## O vacancy decorated with 2 F atoms near the amorphous SiO2/amorphous InGaZnO4 interface, 0.8 Å into the amorphous InGaZnO4 from interface 1
HISS results
remark: one site in one model; a lower structure may be missing; not checked against measurements
E_b relative to 2 free F atoms (positive if bound), E_F at midgap of a-InGaZnO4: 6.49 eV
E_b relative to 2 free F atoms (positive if bound), E_F at the CBM of a-InGaZnO4: 10.04 eV

## an O vacancy with added 2 F near the interface of amorphous Al2O3 on amorphous InGaZnO4, 0.2 Å into the amorphous InGaZnO4 from interface 1
DFT (r2SCAN) results
remark: one site in one model; not checked against measurements
energy required to remove 2 F as free atoms, with the charge staying at +1: 8.20 eV
energy required to remove 2 F as free atoms, with the charge staying at 0: 9.32 eV